Crystal; Space group; System; Functional; Computed widest gap near the Fermi level [eV]; Computed gap between filled and empty levels [eV]
trigonal HfSiC2; P3m1; In_Si center (site 3 of 3), 1 in every 9 substituted; HSE03; 1.114; 0.000
Mg5Cd2O7; C2/m; -; DFT-r2SCAN; 2.312; 2.312